First-principles data

1. Ge dangling bond back-bonded to three Si atoms near the SiO2/relaxed Si0.75Ge0.25(001) interface, 0.5 Å into the Si0.75Ge0.25 from interface 2, total charge +1, reaction: Ge-H + H on an anion → bare Ge + H2: HISS (remark: one path at one site in one model; may include a change elsewhere in the stack; the same calculation in HSE06 missed its lab check) forward energy barrier 0.76 eV, reverse activation energy 0.36 eV, energy difference between final and initial states, E_f − Ei 0.41 eV
2. non-crystalline In-Ga oxide of metal composition In:Ga = 2:1, In atom (neighbours O at 2.05, 2.13, 2.18, 2.25, 2.25 and 2.31 Å; nearest metal In at 2.94 Å; 6.07 Å from the defect) at an O vacancy holding one H (charge 0; as H on metal; the missing O was bonded to 2 In and 2 Ga; nearest metals In at 1.8 Å, Ga at 2.1 Å, In at 2.5 Å, Ga at 2.9 Å and In at 3.0 Å): DFT-r2SCAN (remark: not checked against measurements; a learned potential made the glass; it may ionize in a larger cell; this method's Ga and In couplings were 30 to 70% too small in two measured radicals; the isotropic part lacks core polarization; this form is never the stable one in HSE06) ¹¹⁵In hyperfine tensor average (Axx + Ayy + Azz)/3 93.8 MHz, principal hyperfine parameter Aii of ¹¹⁵In (smallest in magnitude) 92.6 MHz, middle eigenvalue of the In-115 hyperfine matrix (ordered by magnitude) 92.9 MHz, largest-magnitude eigenvalue of the In-115 hyperfine matrix 95.8 MHz
3. Al(CH3CH(CH2)CH3)2Cl adsorbed on Al/Cu-terminated η2-CuAl(001) (axes b < c < a): r²SCAN+rVV10//rev-vdW-DF2 (remark: the same calculation in rev-vdW-DF2 missed its lab check) adsorption energy, with more negative values meaning stronger binding -2.08 eV, energy of formation from Al(s), CH4(g), HCl(g) and H2(g) 2.54 eV
4. bare, unpassivated (110) In0.5Ga0.5As, C atom (in C2H6Ga; bonded to 3 H and Ga; one of 2 alike) of reacted GaMe3 (split into C2H6Ga (on As) and CH3 (on Ga)), adsorbed at a surface density of 0.69 × 10¹⁴ per cm²: r²SCAN ΔSCF on r²SCAN+rVV10 geometries (remark: not checked against measurements; the alloy is an ordered stand-in; other products may be lower) shift in carbon 1s binding energy from that of carbon bonded to 3 H and Ga in trimethylgallium vapour -0.88 eV, initial-state C 1s CLS vs. C bonded to 3 H and Ga in gas-phase GaMe3 1.01 eV, C 1s core-level shift, final-state (screening) term, referenced to C bound to 3 H and Ga in gaseous Ga(CH3)3 -1.89 eV
5. aqueous cleavage of the Si-C bond of Si(OH)2-CH2 in the ring Si(OH)2CH2(SiH2CH2) (a cluster model of SiC or SiCO) by F⁻, associative pathway, 3 additional explicit waters, etchant concentration 1 mol/L: ωB97M-V/C-PCM//B3LYP-D4 (remark: this method missed its lab check) effective activation Gibbs energy at 25 °C (maximum rise above the lowest preceding minimum, reactants included) 64.1 kJ mol⁻¹, log10 k (Eyring, per bond, k in s⁻¹, 25 °C, 1 M etchant) 1.6
6. non-crystalline In-Ga oxide of metal composition In:Ga = 1:2, Ga atom (neighbours O at 1.82, 1.83, 1.84 and 1.97 Å; nearest metal Ga at 3.07 Å; 2.31 Å from the defect) at interstitial H (charge +1; as a hydroxyl; nearest metals Ga at 2.3 Å, In at 2.6 Å, In at 2.6 Å, Ga at 2.7 Å and Ga at 2.7 Å): r²SCAN ΔSCF (remark: not checked against measurements; a learned potential made the glass; without the cell's charged background, about 0.2 eV higher per unit of positive charge) Ga 2p core-level shift (CLS) from the mean Ga binding energy in the pristine film 0.13 eV
7. Ta(CH3)NCl2* dissociation into Ta(CH3)Cl2* and N* on the N-terminated ε-TaN(10-11) surface: harmonic transition-state theory on optB88-vdW//rev-vdW-DF2 (remark: the same calculation in rev-vdW-DF2 missed its lab check on barriers; the saddle has no imaginary mode on a rigid slab) log10 of the rate constant of the forward reaction in s⁻¹ at 200 °C -0.8, log10 of the rate constant of the forward reaction in s⁻¹ at 300 °C 1.4, log10 of the rate constant of the forward reaction in s⁻¹ at 400 °C 2.9, log10 kb (s⁻¹ per site, unit coverages) at 300 °C 8.0
8. the transition state for diffusion of F into the Mo(100) surface, the most weakly bound atom of an adsorbed layer of 10.1 F atoms/nm² (8 per cell), with the others left on the surface, between its most stable site on the surface and that up to 2.15 Å deep: rev-vdW-DF2 (remark: the saddle leads to a state with another adatom moved) Δz of F from the topmost clean-surface atoms (positive outward) -0.84 Å, nearest F–Mo separation 2.09 Å, distance from the F atom to its nearest F neighbor 2.35 Å, minimum separation between this F and the remaining F adatoms 2.35 Å, F Bader charge -0.79 e